DFT results

| formula | system | theory | remark | E_seg,min (from a bulk Mo substitutional site, negative if bound) [eV] |
|---|---|---|---|---|
| Zr at the Σ3 (111)[1-10] symmetric tilt grain boundary of bcc Mo | Γ = 1/0.69 atoms/nm² | r2SCAN | this method missed its lab check | -0.59 |